Calculated properties

Cd2 Mg1 (C2/m), +1% (001) biaxial strain by DFT-PBEsol -> atomic volume 20.8 Å³/atom
In2 P1 Sb1 (P4̄m2) by r²SCAN+rVV10 (remark: doubtful: the gap is so narrow that the bands may be crossed or inverted) -> computed smallest valence-to-conduction band gap at the same k-point 0.089 eV
MoN (P63/mmc), -2.4% biaxial strain in the (0001) plane by DFT-PBEsol -> mean density of states in a window of roughly ±0.2 eV centred on E_F 0.357 states/eV per atom, E(ε) − E(0) 28.18 meV per atom, mean in-plane stress (negative in compression) -19.98 GPa
Ca1 Ge1 H2 O4 (I4̄2d) by DFT (LDA) -> atomic volume 9.9 Å³/atom